DFT results

[r2SCAN+rVV10] HfNa3Pu2Se6 (#12): mean Bader basin volume (Na) = 9.5 Å³, mean Bader basin volume (Pu) = 21.9 Å³, mean Bader basin volume (Hf) = 13.9 Å³, mean Bader basin volume (Se) = 35.7 Å³
[r2SCAN] La2MgZn4Ge3 (P-4m2): mean Bader basin volume (La) = 23.4 Å³, mean Bader basin volume (Mg) = 7.0 Å³, mean Bader basin volume (Zn) = 18.5 Å³, mean Bader basin volume (Ge) = 24.0 Å³
[r2SCAN] Co4Hf3Mg (#166): mean Bader basin volume (Mg) = 5.3 Å³, mean Bader basin volume (Hf) = 14.0 Å³, mean Bader basin volume (Co) = 18.5 Å³
[r2SCAN] CaInOY2 (#123): mean Bader basin volume (Ca) = 14.0 Å³, mean Bader basin volume (Y) = 18.5 Å³, mean Bader basin volume (In) = 44.9 Å³, mean Bader basin volume (O) = 13.9 Å³